Simulation summary

Mo<sub>2</sub>WNb (F-43m, #216) / HSE06 (remark: doubtful: it includes the strain energy of another functional's geometry) / formation enthalpy: -0.07 eV atom⁻¹
Ni<sub>5</sub>V<sub>4</sub> (I4/mmm, #139) / PBEsol / formation enthalpy: -0.15 eV atom⁻¹
GaIn<sub>3</sub>Se<sub>4</sub> (Pm, #6) / rev-vdW-DF2 / formation enthalpy: -0.49 eV atom⁻¹
Sb2OS2 (Cmc21) / rVV10 (remark: doubtful: it includes the strain energy of another functional's geometry) / formation enthalpy: -0.65 eV atom⁻¹
In<sub>4</sub>Zn<sub>3</sub>MgAs<sub>4</sub>Se<sub>4</sub> (R3m, #160) / HSE06 / formation enthalpy: -0.64 eV atom⁻¹
Zr2PdZn2 (P4/mbm) / r²SCAN / formation enthalpy: -0.44 eV atom⁻¹
Ga3B5N7As (R3m) / HSE06+D3(BJ) / formation enthalpy: -0.59 eV atom⁻¹
Fe<sub>2</sub>Si (P-62m, #189) / PBEsol / formation enthalpy: -0.39 eV atom⁻¹; vs experimental value: Fe2Si (phase not stated): formation enthalpy -77.9 kJ/mol
NiSe (R-3m) / MACE-MPA-0 (machine-learned potential) (remark: doubtful: it includes the strain energy of another functional's geometry) / formation enthalpy: -0.28 eV atom⁻¹; vs experimental value: NiSe (phase not stated): formation enthalpy -14.1 kcal/mol (298 K)
Y2Sc2InN5 (C2) / PBEsol / formation enthalpy: -1.52 eV atom⁻¹
Hf<sub>6</sub>N<sub>5</sub> (C2/m, #12) / PET-MAD-S 1.6 (machine-learned potential) / formation enthalpy: -1.78 eV atom⁻¹
Sb<sub>6</sub>S<sub>4</sub>Se<sub>2</sub>Te<sub>3</sub> (Cm, #8) / rVV10 / formation enthalpy: -0.26 eV atom⁻¹
Ir<sub>3</sub>Ge (I4/mcm, #140) / optB86b-vdW (remark: doubtful: it includes the strain energy of another functional's geometry) / formation enthalpy: -0.08 eV atom⁻¹
Al<sub>4</sub>InCo<sub>5</sub> (P4/mmm, #123) / PBEsol / formation enthalpy: -0.46 eV atom⁻¹
TaTi<sub>2</sub>Si<sub>2</sub> (P4/mbm, #127) / rev-vdW-DF2 (remark: doubtful: it includes the strain energy of another functional's geometry) / formation enthalpy: -0.75 eV atom⁻¹
PtIBrCl (C2, #5) / PET-OMat-S+D3(BJ) (machine-learned potential) / formation enthalpy: -0.52 eV atom⁻¹
Pb<sub>5</sub>SnSeS<sub>5</sub> (Pm, #6) / r²SCAN / formation enthalpy: -0.63 eV atom⁻¹
Y2Nb2C3 (C2/m) / PBEsol / formation enthalpy: -0.51 eV atom⁻¹
V<sub>2</sub>Ta<sub>2</sub>PbO<sub>11</sub> (R-3m, #166) / rSCAN (remark: doubtful: it includes the strain energy of another functional's geometry) / formation enthalpy: -2.70 eV atom⁻¹
Ga<sub>3</sub>PtSc<sub>2</sub>YGe<sub>2</sub> (Amm2, #38) / MS-B86bl (remark: doubtful: it includes the strain energy of another functional's geometry) / formation enthalpy: -0.86 eV atom⁻¹
AgCu2 (P3112) / AM05 (remark: doubtful: it includes the strain energy of another functional's geometry) / formation enthalpy: 0.12 eV atom⁻¹
NaLa2TlSe3S (Pm) / r²SCAN / formation enthalpy: -1.86 eV atom⁻¹
Zn<sub>2</sub>HgSSe<sub>2</sub> (Imm2, #44) / r²SCAN / formation enthalpy: -0.65 eV atom⁻¹
BaCaHgBi2 (Cmc21) / MS-PBEl (remark: doubtful: it includes the strain energy of another functional's geometry) / formation enthalpy: -0.76 eV atom⁻¹
IrPt2B2 (C2/m) / PET-OMat-S (machine-learned potential) / formation enthalpy: -0.18 eV atom⁻¹
RuMnScSi<sub>2</sub> (I-4m2, #119) / PBEsol / formation enthalpy: -0.71 eV atom⁻¹
Sn<sub>3</sub>Pd<sub>2</sub>Ni<sub>6</sub>Sb (Pmm2, #25) / vdW-DF2 / formation enthalpy: -0.06 eV atom⁻¹
Sn<sub>2</sub>AsTe (R3m, #160) / r²SCAN / formation enthalpy: -0.09 eV atom⁻¹
ZrAg<sub>2</sub>Sr<sub>2</sub>Se<sub>5</sub> (C2/m, #12) / HSE06 / formation enthalpy: -1.40 eV atom⁻¹
GaNiCoHf (F-43m, #216) / PBEsol / formation enthalpy: -0.51 eV atom⁻¹
GaAlAg<sub>4</sub>B<sub>2</sub>S<sub>8</sub> (C2, #5) / PET-OMAD-S (machine-learned potential) / formation enthalpy: -0.47 eV atom⁻¹
Al<sub>3</sub>Pt<sub>3</sub>PdLa (P2/m, #10) / WC (remark: doubtful: it includes the strain energy of another functional's geometry) / formation enthalpy: -1.00 eV atom⁻¹